Simulation summary

We ran PBE0-D3(BJ) on the gas-phase reaction SnCl3(NCO) → SnCl3 + NCO and found that its d_reactant(Sn-N), leaving ligand is 1.987 angstrom, its sum of Wiberg-Mayer bond orders to the leaving ligand is 0.71, its inverse compliance constant of the breaking bond is 291 N/m, its Q_Bader(L), L = leaving ligand, reactant geometry is -0.59 e and its unrelaxed electronic dissociation energy is 346 kJ mol⁻¹.
We ran r2SCAN ΔSCF on r2SCAN+rVV10 geometries on a Cl atom (in Cl3Hf; bonded to Hf; accepting an H bond from O; one of 3 alike) of the adsorbed product of the step O-H* + HfCl4 → O-HfCl3* + HCl on OH-terminated MgO(111) with a bridging OH density of 13.1 nm⁻² (coverage 1.09 per nm²) (remark: its lab check passed, but had no case like this; the product may have lower forms) and found that its binding energy Eb of the chlorine 2p3/2 level with respect to the vacuum level of the surface without adsorbates (calibrated to one measured line) is 201.33 eV.
We ran RPBE//rev-vdW-DF2 on dissociation of adsorbed SiI2CH2CHCH2 into SiICH2CHCH2* and I* on Si-terminated NiSi2(111) and found that its Ea from the adsorbed reactant is 0.60 eV.
When a C atom (in C3H9Si; bonded to 3 H and Si; one of 3 alike) of reacted SiMe3Cl (split into C3H9Si (on O) and Cl (on Hf)) on hydroxylated m-HfO2(-111) with terminal and bridging OH coverages of 2.3 and 2.3 nm⁻² (coverage 0.76 per nm²) is calculated with r2SCAN on r2SCAN+rVV10 geometries (remark: other products may be lower), the Bader charge on C in the ground state is -0.73 e, the Bader charge of C with the core hole (hole charge included) is -1.40 e, the increase in the adsorbate's Bader electron population with the core hole (an overestimate of the charge transfer) is 0.10 and the peak-to-peak variation of the initial-state carbon 1s shift among like atoms is 0.15 eV.
We ran rev-vdW-DF2 on the reaction CH3NC(C)O* → CH3NCO* + C* on Ru(10-11) (remark: this method missed its lab check) and found that its Ea from the adsorbed reactant is 0.61 eV.
We ran GGA-PBEsol on ZnO:Mg (50 cat%), layered hexagonal structure with the layers fixed flat (clamped to the wurtzite phase's (0001) plane at -3% biaxial strain, one quasi-random Zn24Mg24O48 cell) (remark: not checked against measurements) and found that its energy above the wurtzite film is 342.1 meV per formula unit.
We ran r2SCAN + transition-state theory with a kT/h prefactor on DB_As (back bonds to 2 Ga + 1 Al) near the Al2O3/GaAs interface on the As-terminated (001) face of GaAs (1.0 Å into the GaAs from interface 2, the lower As-terminated (001) face of GaAs against Al2O3, total charge 0, reaction: among the atoms of As• + HF, a step that breaks As-H and Al-F and forms As-H and Al-F) (remark: one path at one site in one model; a more direct path may be much lower; an end point may not be fully relaxed; more than one step, with one saddle converged; not checked against measurements) and found that its log10 kf (kf in s⁻¹, ZPE-corrected) at 125 °C is -11.7, its log10 kf (kf in s⁻¹, ZPE-corrected) at 400 °C is -1.4, its log10 of the ZPE-corrected reverse rate constant in s⁻¹ at 125 °C is 2.5 and its log10 of the ZPE-corrected reverse rate constant in s⁻¹ at 400 °C is 7.0.
When an O atom (bonded to 1 Ga and 2 Zn; 3.89 Å from the defect) at interstitial H (charge -1; as a hydroxyl; nearest metals Ga at 2.4 Å, Ga at 2.5 Å, Zn at 2.5 Å, Zn at 3.2 Å and In at 3.4 Å) in underdense amorphous InGaZnO4 of density 4.75 g/cm³ is calculated with LAK on r2SCAN geometries (remark: such values missed their lab check; a learned potential made the glass; metals trap two of the electrons, and in HSE06 such forms are almost never as stable as charge +1; includes a lasting rearrangement of the glass; the sign means little, as η is near 1), the oxygen-17 quadrupolar coupling C_Q is 3.64 MHz.
When the reaction AlMe2(OiPr) → AlC4H10O* + CH3* (AlMe2(OiPr) = isopropoxodimethylaluminium) at a full inhibitor layer of (dimethylamino)trimethylsilane (bound by SiMe3(NMe2) → SiC5H14N* + ½ H2; 2.0 per nm²) on pristine W(110) (1.48 nm² cell, gas at 10 Pa) is calculated with transition-state theory on optB88-vdW//r2SCAN+rVV10 (remark: not checked against measurements; from a constrained structure, not a true saddle; the top may be a constrained point on the way into the layer; with estimated vibrations), the base-10 logarithm of the unimolecular rate constant from the adsorbed state in s⁻¹ at 250 °C is 1.2.
We ran transition-state theory on optB88-vdW//r2SCAN+rVV10 (no better than guessing on published processes) on the initial uptake of (ethylcyclopentadienyl)(pyrrolyl)ruthenium after the inhibitor (dimethylamino)trimethylsilane (100 Pa; a layer with a one-molecule gap in each cell wherever it stays, which leaves SiOCH with none) on pristine Cu(111) against a methylated amorphous SiO2 model of SiOCH bearing 2.8 Si-CH3 and 1.4 OH groups per nm² (precursor at 10 Pa) (remark: r2SCAN+rVV10 missed its lab check on sticking probabilities; first steps on ideal surfaces, not a film's selectivity; one patch of a glass that a learned potential made; the limits are for a further step that takes 1 s or no time; the slab may have a lower form; this approach missed its lab check on selectivity; uptake on Cu(111) may be too high) and found that its lower bound on log10(r_uptake on Cu(111) / r_uptake on SiOCH) at 150 °C is 2.9, its lower bound on log10(r_uptake on Cu(111) / r_uptake on SiOCH) at 250 °C is 0.7, its lower bound on log10(r_uptake on Cu(111) / r_uptake on SiOCH) at 350 °C is 0.0, its upper limit of log10 of the uptake rate on Cu(111) over that on SiOCH at 150 °C is 10.0, its upper limit of log10 of the uptake rate on Cu(111) over that on SiOCH at 250 °C is 4.6 and its upper limit of log10 of the uptake rate on Cu(111) over that on SiOCH at 350 °C is 3.3.
When the aqueous complexation reaction [Bi(H2O)8]3+ + C3H4N2 = [Bi(C3H4N2)(H2O)7]3+ + H2O (ligand, in any protonation state: pyrazole) is calculated with PBE0-D3(BJ)/SMD//B3LYP-D4 with 12 explicit outer waters (remark: the same calculation in ωB97M-V/SMD missed its lab check; the method's mean absolute error on like measurements is 2.2 log units), the log₁₀ K_bind (25 °C) is 2.6.
We ran transition-state theory on optB88-vdW//r2SCAN+rVV10 on the reaction O-H* + HfCl4 → O-HfCl3* + HCl at a full inhibitor layer of (dimethylamino)trimethylsilane (bound by SiMe3(NMe2) + H* → SiC3H9* + C2H7N; 3.9 per nm²), less one molecule per cell, on amorphous Ta2O5 with 4.7 OH per nm² (1.27 nm² cell, gas at 10 Pa) (remark: not checked against measurements; one patch of a glass that a learned potential made; the slab has a lower form; with estimated vibrations) and found that its Arrhenius activation energy Ea with the adsorbed state as initial state, T = 250 °C is 0.90 eV, its base-10 logarithm of the unimolecular rate constant from the adsorbed state in s⁻¹ at 250 °C is 4.4, its log10(k_rev/s⁻¹) at 250 °C is 11.8 and its log10 of the reactive sticking probability at 250 °C is -5.4.
We ran r2SCAN+rVV10 on a pseudomorphic Pd overlayer on Rh(110) and found that its lattice mismatch strain with respect to the film's own fcc (110) (positive for a film in tension) is -2.6 %.
When an interstitial Zn atom in indium monoantimonide-I is calculated with r2SCAN+rVV10 with HSE06 band edges + a hydrogenic model with r2SCAN's band mass (remark: an unsure finite-size correction; a lower state may be missing; spin-orbit coupling matters here, and is left out; this method missed its lab check), the (+1/+2) level relative to the valence band maximum is 0.35 eV, the (+1/+2) level's depth below the conduction band minimum is 0.01 eV, the (0/+1) level relative to the valence band maximum is 0.36 eV and the (0/+1) level's depth below the conduction band minimum is 0.00 eV.
When a Ga atom (bonded to 5 O; 3.46 Å from the defect) at interstitial H (charge -1; as H on metal; nearest metals Ga at 1.6 Å, Ga at 2.8 Å, Ga at 2.9 Å, Ga at 3.0 Å and Ga at 3.2 Å) in Ga2O3 (amorphous) is calculated with LAK on r2SCAN geometries (remark: such values missed their lab check; a learned potential made the glass; usually not the lowest form at this charge), the ⁷¹Ga QCC (C_Q) is 13.1 MHz.
We ran HSE on an interstitial H atom in CdI2-type hafnium(IV) sulfide and found that its highest stable charge state is 1 e and its lower limit of the stable charge states is -1 e.